| crystal | space group | system | functional | remark | magnetic moment [μ_B/atom] |
|---|---|---|---|---|---|
| FeIr3 | P63/mmc | - | LDA (VWN) | not the ground state | 0.6 |
| Ni4Co4Si3Ge | Pm | on the lattice of Pt4Co4Si3Ge | GGA-PBEsol | - | 0.2 |
| Co5PdAl6 | Cmmm | +1% strain applied along the [010] axis | r2SCAN meta-GGA | - | 0.2 |
| PtNi7 | Cmmm | (001)-plane biaxial strain: +1.6% | GGA-PBEsol | - | 0.6 |